DFT results

gallium vanadate (I41/amd, No. 141) / GGA-PBEsol / harmonic mean of the directional hole effective masses: 1.849 mₑ / Hill shear modulus: 41.43 GPa / Young's modulus E in the Hill approximation: 115.7 GPa / optical transition energy (median): 5.671 eV / polycrystalline Poisson's ratio ν (Hill average): 0.396
C27H22N2O (P-1), at 1 GPa / DFT-LDA / harmonic mean of the directional hole effective masses: 2.281 mₑ
In2Ga3As5 (Cm) / r²SCAN / harmonic mean of the directional hole effective masses: 0.073 mₑ
PbTiAs2O8 (C2/m, No. 12), under biaxial strain of +1.5% in the (010) plane / r²SCAN (remark: doubtful) / harmonic mean of the directional hole effective masses: 1.223 mₑ
urea (CH4N2O), at 2 GPa / r2SCAN+rVV10 / harmonic mean of the directional hole effective masses: 4.330 mₑ
Pb3Be3S2Se4 (Cm, No. 8) / r²SCAN / harmonic mean of the directional hole effective masses: 0.614 mₑ
C6H6Se4 (P21, No. 4) / rVV10 (remark: doubtful) / harmonic mean of the directional hole effective masses: 1.530 mₑ
aluminum silicide Al6Si5 (R-3c, No. 167), [0001] axis strained uniaxially by +2% / DFT-LDA / harmonic mean of the directional hole effective masses: 0.333 mₑ / strain-induced change in total energy: 3.394 meV/atom / uniaxial stress σ (positive in tension): 2.909 GPa
fluorine (I4/m, No. 87), at 2 GPa / r2SCAN+D3(BJ) / harmonic mean of the directional hole effective masses: 4.577 mₑ
strontium calcium titanium oxide SrCaTi4O10 (P1, No. 1), under biaxial strain of -1% in the (100) plane / WC (remark: doubtful) / harmonic mean of the directional hole effective masses: 4.126 mₑ
fcc argon (Fm-3m, No. 225) / sX-LDA (remark: doubtful) / harmonic mean of the directional hole effective masses: 2.742 mₑ
CsRb2AsO4 (I-42m, No. 121) / revTPSS (remark: doubtful) / harmonic mean of the directional hole effective masses: 4.415 mₑ
Tl3WO3F3 (R3, No. 146), at 2 GPa / BEEF-vdW / harmonic mean of the directional hole effective masses: 2.622 mₑ
KBa2O6I (R-3, No. 148) / r²SCAN (remark: doubtful) / harmonic mean of the directional hole effective masses: 2.610 mₑ
CdSc2SiO6 (R3, No. 146), at the lattice parameters of CdIn2SiO6 / r²SCAN (remark: doubtful) / harmonic mean of the directional hole effective masses: 3.642 mₑ
lead hafnium titanium oxide Pb2HfTiO6 (Fm-3m, No. 225) / r2SCAN+rVV10 / harmonic mean of the directional hole effective masses: 0.463 mₑ
ordered K0.2Na0.8Br (Immm, No. 71) / GGA-PBEsol / harmonic mean of the directional hole effective masses: 1.054 mₑ / Hill shear modulus: 10.81 GPa / Young's modulus E in the Hill approximation: 27.42 GPa / polycrystalline Poisson's ratio ν (Hill average): 0.268 / vL (polycrystal): 3.290 km s⁻¹
C4H6N2S2Sn (Pmmn, No. 59), at 2 GPa / rVV10 (remark: doubtful) / harmonic mean of the directional hole effective masses: 2.649 mₑ
K2AgAuS2 (C2/m) / r2SCAN+D3(BJ) / harmonic mean of the directional hole effective masses: 0.945 mₑ
Cs2UO2Br4 (C2/m) / BEEF-vdW (remark: doubtful) / harmonic mean of the directional hole effective masses: 2.632 mₑ
MgAg2SiTe4 (I-42m, No. 121), [110] axis strained uniaxially by -1.5% / DFT-LDA / harmonic mean of the directional hole effective masses: 0.204 mₑ
ordered Cd0.375Hg0.625O (P1, No. 1), at 6 GPa / rev-vdW-DF2 (remark: doubtful) / harmonic mean of the directional hole effective masses: 1.100 mₑ
InGa6P4As3 (R3m, No. 160) / GGA-PBEsol / harmonic mean of the directional hole effective masses: 0.163 mₑ
C22H15Br2O6P (P1) / r2SCAN+D3(BJ) (remark: doubtful) / harmonic mean of the directional hole effective masses: 3.576 mₑ
C6FCl2N3O6 (C2, No. 5), at 1.5 GPa / rVV10 / harmonic mean of the directional hole effective masses: 3.875 mₑ
SrZrTeO6 (P312, No. 149), at 6 GPa / HLE17 (remark: doubtful) / harmonic mean of the directional hole effective masses: 6.323 mₑ
CdIn4P4Se (R3m, No. 160) / TASK / harmonic mean of the directional hole effective masses: 0.253 mₑ
BaYSe2H (P4/mmm) / GGA-PBEsol / harmonic mean of the directional hole effective masses: 0.397 mₑ / Hill shear modulus: 30.59 GPa / Young's modulus E in the Hill approximation: 76.73 GPa / single-crystal elastic constant C11: 136.4 GPa / single-crystal elastic constant C12: 28.34 GPa
TaO2 (I41/a) / GGA-PBEsol / harmonic mean of the directional hole effective masses: 1.615 mₑ
magnesium tin sulfide Mg2SnS4 (Fd-3m, No. 227) / LAK (remark: doubtful) / harmonic mean of the directional hole effective masses: 0.512 mₑ
CaTiNb2O8 (I-4m2) / GGA-PBEsol / harmonic mean of the directional hole effective masses: 1.481 mₑ / optical transition energy (median): 6.169 eV
C4H8N12O6 (P21/c, No. 14) / rVV10 / harmonic mean of the directional hole effective masses: 2.894 mₑ